crystal & space group & system & method & remark & result & experiment \\
\hline
Ni2SnO4 & Fd-3m & on the lattice of Ni2GeO4 & PBEsol+U & - & maximum spin magnetic moment on a single atom 1.769 μ_B & - \\
double perovskite Sr2AlTaO6 & - & +2.4% uniaxial strain along [001] & BEEF-vdW & - & lowest ω_opt(Γ) (< 0 if imaginary) -50.94 cm-1 & - \\
Si & - & - & HSE06 hybrid DFT & - & theoretical bandgap energy 1.14 eV & band gap 1.11 eV (cubic) \\
rhombohedral WS2 & - & - & GFN1-xTB (tight binding) & doubtful: it relaxed to a cell whose proportions differ from the given one's by over 8% & theoretical bandgap energy 1.83 eV & optical gap 2.07 eV (3R) \\
ZnTiO3 & P-1 & - & r2SCAN+D3(BJ) & - & static relative permittivity 14.5 & ZnTiO3 (ilmenite, R-3): static permittivity 21 (ceramic, microwave, about 10 GHz) \\
PdAuZn & I4mm & +1.5% biaxial strain in the (001) plane & HSE06 hybrid DFT & - & volume 15.5 A^3/atom & - \\
Hf3SSe5 & P31m & - & B3PW91 & - & theoretical bandgap energy 1.66 eV & - \\
In2Ga4TeS3Se2 & Cm & - & MACE-MPA-0+D3(BJ) (machine-learned potential) & - & bulk modulus B 27 GPa & - \\